Calculated properties

CdZn2O3 (cadmium zinc oxide) in C2 / PBE / volume per atom: 13.7 Å3/atom
intermetallic PtPd2 in I4/mmm, neutral vacancy on the Pd sublattice, 27-atom supercell, Pt-rich conditions / PET-OMat-S (machine-learned potential) / energy of formation: 1.06 eV
Sc3InGa2N6 (scandium indium gallium nitride) in C2/m / PBE / bulk modulus: 184 GPa
2H-GeC, (10-10) slab, 14.1-Å-thick slab passivated with hydrogen / HSE06@PBE / theoretical minimum direct band gap: 3.397 eV
BiScSb2Te6 in Pm, free-standing 2D crystal, 2L / PET-OMAD-S+D3(BJ) (machine-learned potential) / cleaving energy: 0.74 J/m2
TaPbSe2 in P-6m2, (11-20) surface, 6.8 Å film / PBEsol / work function φ: 4.28 eV
intermetallic Pt3Pd2 in C2/m, (100) slab, film thickness 8.0 Å / PBEsol / surface energy σ: 1.89 J/m2
TiZrSeTe3 in Pm / PBE+D3(BJ) / heat of formation: -0.89 eV per atom
HfZrO4 in Pc, neutral Hf interstitial, 24-atom cell / PBE / greatest distance moved by any host atom: 0.283 Å
MgSn2ZnO4 (magnesium tin zinc oxide) in Cmmm / PBEsol / electronic density of states near the Fermi level (within about 0.4 eV): 0.159 states/eV per atom
WTa2 in Fmmm, (010) surface, 11.5 Å film / EAM (force field) / surface energy σ: 2.16 J/m2
Al5InP6 (aluminum indium phosphide) in Cm, (010) slab, film thickness 5.9 Å / HSE06 / valence band maximum below the vacuum level: 6.13 eV
VSnS4 (vanadium tin sulfide) in P2/m, free-standing 2D crystal, 2L / r2SCAN / electronic density of states near the Fermi level (within about 0.2 eV): 0.264 states/eV per atom / spin polarization ratio near the Fermi energy: 82.17 % / maximum atom-resolved spin moment: 1.001 μB
Ge2SSe in P21/m, free-standing 2D crystal, 2L / optB88-vdW / CBM depth below vacuum: 3.77 eV
YNiC2 (yttrium nickel carbide) in Amm2, (010) slab, film thickness 6.7 Å / LDA / work function φ: 4.58 eV
CoNi2Si6 (cobalt nickel silicide) in Immm, (100) slab, film thickness 7.6 Å / PBE (remark: doubtful) / electronic density of states near the Fermi level (within about 0.2 eV): 0.244 states/eV per atom